1. gaseous NbF5(OMe2), name: (dimethyl ether)pentafluoroniobium: binary-encounter-Bethe (BEB) theory on G0W0 levels//ωB97X-D3(BJ) (remark: not checked against measurements) total electron-impact ionization cross section at 15 eV 0.290 Å², total electron-impact ionization cross section at 20 eV 3.07 Å², total electron-impact ionization cross section at 30 eV 8.42 Å², total electron-impact ionization cross section at 50 eV 14.0 Å², total electron-impact ionization cross section at 70 eV 16.2 Å², total electron-impact ionization cross section at 100 eV 17.0 Å²
2. gaseous SnF3Cl, name: chlorotrifluorotin: binary-encounter-Bethe (BEB) theory on G0W0 levels//ωB97X-D3(BJ) (remark: not checked against measurements) total electron-impact ionization cross section at 15 eV 0.210 Å², total electron-impact ionization cross section at 20 eV 1.90 Å², total electron-impact ionization cross section at 30 eV 4.93 Å², total electron-impact ionization cross section at 50 eV 7.91 Å², total electron-impact ionization cross section at 70 eV 8.96 Å², total electron-impact ionization cross section at 100 eV 9.23 Å²
3. gaseous SnF4(NCMe), name: (acetonitrile)tetrafluorotin: binary-encounter-Bethe (BEB) theory on G0W0 levels//ωB97X-D3(BJ) (remark: not checked against measurements) total electron-impact ionization cross section at 15 eV 0.190 Å², total electron-impact ionization cross section at 20 eV 2.49 Å², total electron-impact ionization cross section at 30 eV 6.88 Å², total electron-impact ionization cross section at 50 eV 11.4 Å², total electron-impact ionization cross section at 70 eV 13.1 Å², total electron-impact ionization cross section at 100 eV 13.6 Å²